ordered Mg₀.₆Zn₀.₄S₀.₆Se₀.₄ (Cm, #8) was studied in BLYP, where its formation energy equals -1.25 eV/atom.
Within HSE06 hybrid DFT, La3Ni2Au (P4/mmm) is found to have a formation energy of -0.38 eV/atom.
ordered Hg₀.₅Zn₀.₅PbTe₂ (C2/m, #12) was studied in r2SCAN meta-GGA, where its formation energy equals -0.29 eV/atom.
Within HSE06 hybrid DFT, BiFeO3 (R-3c) (remark: doubtful: it includes the strain energy of another functional's geometry) is found to have a formation energy of -1.34 eV/atom.
CaHfSe₃ (P-1, #2) was studied in GGA-PBEsol, where its formation energy equals -1.47 eV/atom.
Within rVV10, BaCa2I6 (R-3m) is found to have a formation energy of -2.00 eV/atom.
Within PET-OMat-S (machine-learned potential), MgZnCdSeTe2 (C2) is found to have a formation energy of -0.68 eV/atom.
Within HSE06 hybrid DFT, VWRhPt (Pmmm) is found to have a formation energy of -0.44 eV/atom.
Within AM05, Ga₂PbTe₄ (C2/m, #12) (remark: doubtful: it includes the strain energy of another functional's geometry) is found to have a formation energy of -0.21 eV/atom.
Within r2SCAN meta-GGA, WCo₂Ni (P4/mmm, #123) is found to have a formation energy of 0.12 eV/atom.
GaAl₄BP₆ (Cm, #8) was studied in PET-MAD-S 1.6 (machine-learned potential), where its formation energy equals -0.53 eV/atom.
ZrAgIn (P6₃/mmc, #194) was studied in SevenNet-l3i5 (machine-learned potential), where its formation energy equals -0.24 eV/atom.